First-principles data

Formula; System; Theory; Remark; Reaction energy per pair of surface charges added to the bare film, consuming HF and releasing H2O (negative = favorable) [eV]
unsupported (001) nanosheet comprising 6 cationic layers of orthorhombic Pca21-HfO2; polar axis: c, cell: 1x2 (52 Å²), positive face: F⁻ added, negative face: F replaces O, 3 of each per cell; PBEsol on r2SCAN+rVV10 geometries; "not checked against measurements; includes the effect of the field from its faces' net charge; it may have no barrier to the lower form; rough, as the bare film leaves this phase; only metastable"; -2.064
unsupported (001) nanosheet comprising 6 cationic layers of orthorhombic Pca21-ZrO2; c as polar axis, F⁻ bound to the positive polar surface and F on O sites of the negative one, areal density 1 per 27 Å² each; LDA on r2SCAN+rVV10 geometries; "not checked against measurements; rough, as the bare film leaves this phase"; -2.751